crystal; symmetry; case; functional; remark; result
CaMg₉Co₂; P6/mmm, hexagonal; -; PET-OMat-S (machine-learned potential); -; mean atomic volume 22.5 Å^3/atom
C15 NbCr₂; Fd-3m, cubic; under biaxial strain of +2.4% in the (001) plane; PBE; -; DOS near EF (about ±0.2 eV) 1.070 states/eV per atom
anti-CdI2-type Ti2O; P-3m1; -; GFN1-xTB (tight binding); -; mean atomic volume 12.5 Å^3/atom
PtCuGa; F-43m, cubic; at the lattice parameters of PtCuNi; MACE-MPA-0 (machine-learned potential); -; lowest q = 0 optical phonon frequency ν_opt (minus sign if imaginary) 137.6 cm^-1
SnSi5Ge6; C2; +2% biaxial strain in the (010) plane; PBEsol; -; "maximum distance from Si to its first-shell neighbors 2.459 Å; out-of-plane strain ε⊥ for the (010) orientation -1.585 %"
Si₅CGe₄; R3m, rhombohedral; -2% uniaxial strain parallel to [0001]; r2SCAN; -; mean atomic volume 18.8 Å^3/atom
LiBiV₄O₁₂; P-1, triclinic; -; r2SCAN; -; maximum distance from Li to its first-shell neighbors 2.251 Å
MnCoC₂O₆; R-3, rhombohedral; -; PBE; -; enthalpy of formation -1.30 eV/atom
Hg5S3SeTe; Imm2; -; LDA; -; enthalpy of formation -0.22 eV/atom
Al₂SeS; R3m, rhombohedral; -; PBE+D3(BJ); -; mean atomic volume 22.9 Å^3/atom
kyanite (Al₂SiO₅); -; uniaxial [001] strain of +3%, laterally clamped; PBE; -; average electron effective mass 0.39 m_0
1T-NiTe₂; -; -3% uniaxial strain parallel to [0001]; LDA; without LO-TO splitting; top zone-centre optical mode 227 cm^-1